Computed values

Li2Al2SeS3 (Pc)
functional: r2SCAN+rVV10
density: 2.47 g/cm³
energy above competing phases: 5 meV/atom
cohesive energy: 4.24 eV/atom

Ba1 F5 Ti1 (Imma, no. 74)
functional: r2SCAN+U
volume: 15.8 Å³ per atom

B4 Be1 C1 Sc3 (P-6, no. 174)
functional: r2SCAN+rVV10
formation energy: -0.69 eV per atom

Bi2 Cd2 K1 (I4/mmm, no. 139)
functional: r2SCAN+rVV10
formation energy: -0.24 eV per atom

Sn1 Ti1 V2 (Fm-3m, no. 225)
functional: r2SCAN meta-GGA
largest atomic moment: 2.43 μB
magnetisation: 0.00 T
lead of parallel spins over the best other order: -551 meV per magnetic atom

Ba2 Cl6 Sr1 (P-3m1, no. 164)
functional: HSE06 hybrid DFT
theoretical least direct gap: 6.78 eV

F1 Li3 O1 (R-3m, no. 166)
functional: the RPA on the volume (on PBEsol's orbitals)
volume by the RPA: 8.74 Å³ per atom

Pa1 Pt2 Y1 (Pmmn, no. 59)
functional: DFT (PBEsol)
volume: 21.7 Å³ per atom

tetragonal BiOI (P4/nmm)
functional: an optimally tuned hybrid (PBE-based, with a spin-orbit correction)
theoretical excess of the least direct gap over the band gap, by the optimally tuned hybrid: 0.07 eV

Hf1 O3 Rb2 (C2/m, no. 12)
functional: r2SCAN+rVV10
net magnetic moment: 0.00 μB per atom

Ni1 Si1 Y1 (Pnma, no. 62)
functional: r2SCAN meta-GGA
lowest plasma frequency of any direction: 2.77 eV
highest plasma frequency of any direction: 4.35 eV
root-mean-square Fermi velocity: 3.67 10⁵ m/s
resistivity times mean free path: 16.2 10⁻¹⁶ Ω m²
resistivity times mean free path, along the best axis: 9.9 10⁻¹⁶ Ω m²
resistivity times mean free path, along the worst axis: 24.9 10⁻¹⁶ Ω m²

Ca1 Cd2 Pt1 Sr4 (Fmmm, no. 69)
functional: r2SCAN meta-GGA
largest atomic moment: 0.07 μB
magnetisation: 0.00 T
size of the spin polarisation at Fermi level: 2 %
lead of parallel spins over the best other order: 10 meV per magnetic atom